Q: What does r2SCAN give for interstitial H in PrNi4Ru in Cmmm (remark: 4f moments left out)?
A: The net moment loss −ΔM on addition of one H atom is 0.41 μ_B.

Task: estimate the r2SCAN result for the hydrogen interstitial (H_{i}) in LaPrNi8Ru2 in Pmmm, orthorhombic (remark: 4f moments left out).
Answer: net moment loss −ΔM on addition of one H atom 1.26 μ_B